Sr4PbO6 (R-3c) by optPBE-vdW => formation energy -2.52 eV/atom
Sc2NiPtSe7 (Imma) by DFT (PBEsol) => formation energy -0.85 eV/atom
Ba<sub>3</sub>Zn<sub>2</sub>P<sub>4</sub> (C2/m, no. 12) by AM05 => formation energy -0.85 eV/atom
Cd<sub>2</sub>HgSe<sub>2</sub>Te (Cm, no. 8) by SG4 (remark: doubtful: it includes the strain energy of another functional's geometry) => formation energy -0.35 eV/atom
Al4ZrSiO10 (Amm2) by optB86b-vdW (remark: doubtful: it includes the strain energy of another functional's geometry) => formation energy -3.18 eV/atom
strontium orthogermanate (Sr<sub>2</sub>GeO<sub>4</sub>) (Fddd, no. 70) by DFT (r2SCAN) => formation energy -2.76 eV/atom
Ag2Cu7 (C2/m) by DFT (PBEsol) => formation energy 0.06 eV/atom
LuCoH<sub>3</sub> (Cmcm, no. 63) by DFT (PBEsol) => formation energy -0.55 eV/atom
Y3Sc2InN6 (Pmm2) by SCAN => formation energy -1.70 eV/atom
V3Rh5 (Amm2) by MACE-MPA-0 (machine-learned potential) => formation energy -0.37 eV/atom
Ni<sub>3</sub>AgSn<sub>2</sub>Bi (Cm, no. 8) by DFT (r2SCAN) => formation energy 0.03 eV/atom
MgCdGa<sub>7</sub> (Imm2, no. 44) by hybrid DFT (HSE06) => formation energy 0.02 eV/atom
Ca<sub>4</sub>TeSF<sub>4</sub> (Cmmm, no. 65) by DFT (r2SCAN) => formation energy -3.34 eV/atom
MnFe<sub>3</sub>Pt<sub>2</sub>Al<sub>6</sub> (I4mm, no. 107) by DFT (r2SCAN) (remark: doubtful: it relaxed to a cell whose proportions differ from the given one's by over 8%) => formation energy -0.50 eV/atom
SrAg<sub>2</sub>Te<sub>2</sub> (P-3m1, no. 164) by PET-OMat-S (machine-learned potential) => formation energy -0.75 eV/atom
Fr<sub>2</sub>Cs<sub>2</sub>CuBr<sub>3</sub> (Cmmm, no. 65) by MS1 => formation energy -1.30 eV/atom